Simulation summary

According to ωB97M-V//r²SCAN+rVV10, Mo(CO)6 adsorbed on a full inhibitor layer of iodoethane (bound by EtI + H* → C2H5* + HI; 4.5 per nm²) on non-crystalline Al2O3 with 7.2 surface OH groups per square nanometer (1.11 nm² cell) (remark: not checked against measurements; one patch of a glass that a learned potential made; the slab has a lower form) has a molecular ΔE_ads (negative for binding) of -0.68 eV.
According to optB88-vdW//r²SCAN+rVV10, bis(cyclopentadienyl)cobalt adsorbed on a full inhibitor layer of (dimethylamino)trimethylsilane (bound by SiMe3(NMe2) + H* → SiC3H9* + C2H7N; 0.7 per nm²) on methylated a-SiO2 slab modeling SiOCH, bearing 2.8 Si-CH3 groups and 1.4 OH groups per nm² (1.45 nm² cell) (remark: not checked against measurements; one patch of a glass that a learned potential made; the slab may have a lower form) has a molecular ΔE_ads (negative for binding) of -0.78 eV.
At the r²SCAN+rVV10 level, Mo(C6H6)2 adsorbed on amorphous Si3N4 with 4.3 NH2 and 4.3 NH per nm² (1.16 nm² cell) (remark: not checked against measurements; a structure isn't fully relaxed; one patch of a glass that a learned potential made; the slab has a lower form) shows a molecular ΔE_ads (negative for binding) of -0.83 eV.
According to optB88-vdW//r²SCAN+rVV10, (cyclopentadienyl)tris(dimethylamido)hafnium adsorbed on a full inhibitor layer of aniline (bound by aniline + OH* → C6H6N* + H2O; 4.2 per nm²), less one molecule per cell, on non-crystalline HfO2 with 6.7 surface OH groups per square nanometer (1.19 nm² cell) (remark: not checked against measurements; one patch of a glass that a learned potential made) has a molecular ΔE_ads (negative for binding) of -1.07 eV.
According to r²SCAN+rVV10, tetrakis(dimethylamido)zirconium adsorbed on a full inhibitor layer of butanethiol (bound by BuSH → C4H9S* + ½ H2; 6.1 per nm²) on Cu(111) (clean surface) (1.48 nm² cell) (remark: not checked against measurements) has a molecular ΔE_ads (negative for binding) of -0.46 eV.
At the r²SCAN+rVV10 level, bis(ethylcyclopentadienyl)ruthenium adsorbed on a full inhibitor layer of benzotriazole (bound by benzotriazole → C6H5N3*; 1.9 per nm²) on Ru(0001) (clean surface) (1.57 nm² cell) (remark: not checked against measurements) shows a molecular ΔE_ads (negative for binding) of -1.15 eV.
At the RPBE//r²SCAN+rVV10 level, phenylphosphonic acid adsorbed on bare W(110) (1.13 nm² cell) (remark: not checked against measurements) shows a molecular ΔE_ads (negative for binding) of -1.62 eV.
According to optB88-vdW//r²SCAN+rVV10, tricarbonyl(trimethylenemethane)ruthenium adsorbed on a full inhibitor layer of ethanol (bound by EtOH + OH* → C2H5O* + H2O; 5.6 per nm²) on Cu2O(100) with 5.6 bridging OH/nm² (model of native copper oxide) (1.43 nm² cell) (remark: not checked against measurements) has a molecular ΔE_ads (negative for binding) of -0.52 eV.
At the HSE06-D3(BJ)//r²SCAN+rVV10 level, MoCl5 adsorbed on a full inhibitor layer of butylphosphonic acid (bound by BuPO3H2 + OH* → PC4H10O3* + H2O; 3.4 per nm²) on amorphous TiO2 with 4.1 OH per nm² (1.46 nm² cell) (remark: not checked against measurements; one patch of a glass that a learned potential made) shows a molecular ΔE_ads (negative for binding) of -0.91 eV.
According to rev-vdW-DF2//r²SCAN+rVV10, 3-hexyne adsorbed on amorphous MoO3 with 4.1 × 10¹⁴ OH/cm² (model of Mo native oxide) (1.46 nm² cell) (remark: not checked against measurements; one patch of a glass that a learned potential made) has a molecular ΔE_ads (negative for binding) of -0.50 eV.
According to optB88-vdW//r²SCAN+rVV10, tetrakis(dimethylamido)hafnium adsorbed on a full inhibitor layer of aniline (bound by aniline + OH* → C6H6N* + H2O; 2.3 per nm²) on hydroxylated monoclinic ZrO2 (-111) surface with a bridging OH density of 4.5 nm⁻² (1.33 nm² cell) (remark: not checked against measurements; it binds more strongly between the inhibitors) has a molecular ΔE_ads (negative for binding) of -1.23 eV.
At the RPBE//r²SCAN+rVV10 level, H2 adsorbed on a full inhibitor layer of aniline (bound by aniline → C6H6N* + ½ H2; 4.5 per nm²) on pristine TiN(100) (1.78 nm² cell) (remark: r2SCAN+rVV10 missed its lab check on layers' densities and losses) shows a molecular ΔE_ads (negative for binding) of 0.23 eV.
At the optB88-vdW//r²SCAN+rVV10 level, Si2H6 adsorbed on bare Si(100) slab with buckled Si–Si dimers in p(2×2) periodicity (1.18 nm² cell) (remark: not checked against measurements) shows a molecular ΔE_ads (negative for binding) of -0.68 eV.
According to RPBE//r²SCAN+rVV10, octylphosphonic acid adsorbed on Mo(110) (clean surface) (1.54 nm² cell) (remark: not checked against measurements; crowded by its periodic images) has a molecular ΔE_ads (negative for binding) of 0.06 eV.
According to r²SCAN+rVV10, MoO2Cl2 adsorbed on a full inhibitor layer of (dimethylamino)trimethylsilane (bound by SiMe3(NMe2) → SiC5H14N* + ½ H2; 1.8 per nm²), less one molecule per cell, on bare Pt(111) (1.67 nm² cell) (remark: not checked against measurements) has a molecular ΔE_ads (negative for binding) of -1.64 eV.
At the rev-vdW-DF2//r²SCAN+rVV10 level, MoF6 adsorbed on Co(0001) (clean surface) (0.84 nm² cell) (remark: this method missed its lab check on desorption) shows a molecular ΔE_ads (negative for binding) of -1.21 eV.